Calculated properties

Calculations on Mn substituting for Si at the (111) twin boundary in MnP-type NiSi (0.88 solute atoms per nm²) with r2SCAN (remark: not checked against measurements; the solute's site lies off the boundary plane) yield a segregation energy from the same sort of site in bulk NiSi (negative if bound) at the most stable site of 0.01 eV.